DFT results

* Li$_2$H$_2$OSe (Pm, monoclinic), on the lattice of Li2H2OS: PBE+D3(BJ) mean nearest-neighbour (NN) spacing 1.455 angstrom, mean radius of the first coordination shell around the selenium site 1.497 angstrom
* PtSeTe (P3m1, trigonal), -3.6% biaxial strain in the (10-10) plane, other dimensions held: rev-vdW-DF2 mean nearest-neighbour (NN) spacing 2.587 angstrom, shortest Se–neighbor distance in the first coordination shell 2.562 angstrom, maximum distance from Se to its first-shell neighbors 2.586 angstrom
* Hf$_4$CoIr$_3$Sb$_4$ (P$\bar{4}$3m, cubic), +3% uniaxial strain along [111], other dimensions held: DFT-r2SCAN mean nearest-neighbour (NN) spacing 2.680 angstrom, shortest Ir–neighbor distance in the first coordination shell 2.716 angstrom, maximum distance from Ir to its first-shell neighbors 2.783 angstrom
* BaSnO3 (Pm-3m), on the lattice of BaPbO3: DFT (LDA) mean nearest-neighbour (NN) spacing 2.302 angstrom, mean distance between the tin site and the 6 closest atoms 2.126 angstrom
* Fe$_2$SbPSe$_6$, ultrathin sheet, +3% biaxial strain in its plane: DFT-PBEsol mean nearest-neighbour (NN) spacing 2.341 angstrom, thickness excluding van der Waals radii 3.222 angstrom, shortest Sb–neighbor distance in the first coordination shell 2.567 angstrom, maximum distance from Sb to its first-shell neighbors 2.762 angstrom
* TiCrO$_4$ (Pmn2$_1$, orthorhombic), +0.75% shear strain between [010] and [001]: DFT-PBEsol mean nearest-neighbour (NN) spacing 1.879 angstrom, shortest O–neighbor distance in the first coordination shell 1.830 angstrom, maximum distance from O to its first-shell neighbors 2.013 angstrom
* SnGe2Se3 (Cm), +3% shear strain between [001] and [010]: DFT-PBEsol mean nearest-neighbour (NN) spacing 2.674 angstrom, shortest Ge–neighbor distance in the first coordination shell 2.627 angstrom, maximum distance from Ge to its first-shell neighbors 3.154 angstrom
* NiO, ultrathin sheet: DFT-PBE mean nearest-neighbour (NN) spacing 1.915 angstrom, thickness excluding van der Waals radii 0.000 angstrom, a 2.708 angstrom, mean distance between the nickel site and the 4 closest atoms 1.915 angstrom
* NaLaZr$_2$O$_6$ (P4/mmm, tetragonal), on the lattice of NaLaTi2O6: DFT-PBEsol mean nearest-neighbour (NN) spacing 2.077 angstrom, mean distance between the zirconium site and the 6 closest atoms 1.950 angstrom
* Na$_2$Hf$_3$Cl$_8$ (R$\bar{3}$m, rhombohedral), on the lattice of Na2Ti3Cl8: DFT-PBE mean nearest-neighbour (NN) spacing 2.633 angstrom, mean distance between the hafnium site and the 6 closest atoms 2.614 angstrom
* Hf$_2$ZrVN$_4$ (Cmmm, orthorhombic), on the lattice of Hf2ZrNbN4: DFT-PBEsol mean nearest-neighbour (NN) spacing 2.221 angstrom, mean distance between the vanadium site and the 6 closest atoms 2.201 angstrom
* ordered Sn$_{0.5}$Ge$_{0.5}$ (I2$_1$2$_1$2$_1$, orthorhombic), -2.4% biaxial strain in the (001) plane, other dimensions held: DFT-PBEsol mean nearest-neighbour (NN) spacing 2.535 angstrom, shortest Sn–neighbor distance in the first coordination shell 2.589 angstrom, maximum distance from Sn to its first-shell neighbors 2.745 angstrom
* Fe$_2$PCl, ultrathin sheet, -0.5% uniaxial strain along a shortest lattice vector: DFT-PBEsol (remark: doubtful: the cells may differ in a second way, such as a distortion that only some of them made, so their differences needn't come from the stated change) mean nearest-neighbour (NN) spacing 2.292 angstrom, thickness excluding van der Waals radii 3.133 angstrom, shortest Fe–neighbor distance in the first coordination shell 2.261 angstrom, maximum distance from Fe to its first-shell neighbors 2.427 angstrom, in-plane transverse strain 1.559 %
* monoclinic CuF$_2$ (P2$_1$/c, monoclinic), -4.5% uniaxial strain along [001], other dimensions held: DFT-PBE (remark: not the ground state) mean nearest-neighbour (NN) spacing 1.933 angstrom, shortest F–neighbor distance in the first coordination shell 1.933 angstrom, maximum distance from F to its first-shell neighbors 1.938 angstrom
* ordered GaP$_{0.5}$As$_{0.5}$ (P3m1, trigonal), on the lattice of Al2PAs: DFT-PBEsol mean nearest-neighbour (NN) spacing 2.392 angstrom, mean distance between the gallium site and the 4 closest atoms 2.413 angstrom
* Al3AsSb2 (Imm2), -3% biaxial strain in the (001) plane, other dimensions held: DFT-PBE mean nearest-neighbour (NN) spacing 2.511 angstrom, shortest Sb–neighbor distance in the first coordination shell 2.625 angstrom, maximum distance from Sb to its first-shell neighbors 2.640 angstrom
* LiMo$_3$Se$_6$ (P$\bar{3}$m1, trigonal), on the lattice of LiTi3Se6: PBE+D3(BJ) mean nearest-neighbour (NN) spacing 2.579 angstrom, mean distance between the molybdenum site and the 6 closest atoms 2.580 angstrom
* Mn3Fe5 (Cmm2), +4.5% shear strain between [100] and [001]: DFT-PBEsol mean nearest-neighbour (NN) spacing 2.354 angstrom, shortest Mn–neighbor distance in the first coordination shell 2.311 angstrom, maximum distance from Mn to its first-shell neighbors 2.484 angstrom
* IrMoO$_5$ (Amm2, orthorhombic), +2.4% biaxial strain in the (001) plane, other dimensions held: DFT-r2SCAN mean nearest-neighbour (NN) spacing 1.917 angstrom, shortest Ir–neighbor distance in the first coordination shell 1.927 angstrom, maximum distance from Ir to its first-shell neighbors 2.052 angstrom
* Cu$_3$Al$_5$ (Pm, monoclinic), +2% uniaxial strain along [100], other dimensions held: DFT-PBE mean nearest-neighbour (NN) spacing 2.650 angstrom, shortest Al–neighbor distance in the first coordination shell 2.575 angstrom, maximum distance from Al to its first-shell neighbors 2.961 angstrom
* Ga5P3As2 (R3m), -2.25% biaxial strain in the (0001) plane, other dimensions held: DFT-PBE mean nearest-neighbour (NN) spacing 2.380 angstrom, shortest Ga–neighbor distance in the first coordination shell 2.363 angstrom, maximum distance from Ga to its first-shell neighbors 2.461 angstrom
* HfTaMoC$_3$ (P3m1, trigonal), +3% shear strain between [1-100] and [11-20]: DFT-r2SCAN mean nearest-neighbour (NN) spacing 2.207 angstrom, shortest Hf–neighbor distance in the first coordination shell 2.243 angstrom, maximum distance from Hf to its first-shell neighbors 2.318 angstrom
* LiSr$_4$Mg (I422, tetragonal), +3% biaxial strain in the (100) plane, other dimensions held: DFT-PBEsol mean nearest-neighbour (NN) spacing 3.653 angstrom, shortest Sr–neighbor distance in the first coordination shell 3.694 angstrom, maximum distance from Sr to its first-shell neighbors 4.655 angstrom
* β-GaS (P6$_3$/mmc, hexagonal), -2.25% biaxial strain in the (0001) plane, other dimensions held: PBE+D3(BJ) mean nearest-neighbour (NN) spacing 2.316 angstrom, shortest S–neighbor distance in the first coordination shell 2.316 angstrom, maximum distance from S to its first-shell neighbors 2.316 angstrom